Compound	Symmetry	Case	Method	Remark	Result
triclinic CsGeTaS5	No. 2	-	PBEsol	-	directional harmonic mean hole mass ⟨1/mh*⟩⁻¹ 0.783 m0
triclinic C10H6Te2	No. 2	-	r²SCAN+D3(BJ)	doubtful: the cell isn't fully relaxed	directional harmonic mean hole mass ⟨1/mh*⟩⁻¹ 1.792 m0
orthorhombic CH3Cl3Sn	No. 62	at 6 GPa	rVV10	doubtful	directional harmonic mean hole mass ⟨1/mh*⟩⁻¹ 1.339 m0
tetragonal perovskite BaTiO3	-	-	GLLB-SC	doubtful	directional harmonic mean hole mass ⟨1/mh*⟩⁻¹ 1.541 m0
monoclinic InGeS3	No. 12	at 1 GPa	mBJ	doubtful	directional harmonic mean hole mass ⟨1/mh*⟩⁻¹ 1.087 m0
rhombohedral LiGaO2	No. 166	-	optB88-vdW	doubtful	directional harmonic mean hole mass ⟨1/mh*⟩⁻¹ 1.434 m0
triclinic C4H10N4O2	No. 2	at 2 GPa	r²SCAN+rVV10	doubtful	directional harmonic mean hole mass ⟨1/mh*⟩⁻¹ 4.986 m0
monoclinic LiLu2NbO6	No. 14	-0.8% biaxial strain in the (010) plane	HISS+SOC	doubtful	directional harmonic mean hole mass ⟨1/mh*⟩⁻¹ 2.774 m0
tetragonal Na2ZnSiSe4	No. 82	-	vdW-DF	doubtful	directional harmonic mean hole mass ⟨1/mh*⟩⁻¹ 0.591 m0
orthorhombic ordered ZnS0.25Se0.75	No. 25	-	r2SCAN	-	directional harmonic mean hole mass ⟨1/mh*⟩⁻¹ 0.344 m0
tetragonal BaPbO2	No. 123	-	OFR2	-	directional harmonic mean hole mass ⟨1/mh*⟩⁻¹ 0.169 m0
monoclinic GdY3Al4O12	No. 6	on the lattice of GdY3Sc4O12	HISS	-	directional harmonic mean hole mass ⟨1/mh*⟩⁻¹ 1.074 m0; maximum site-projected spin moment 6.953 μB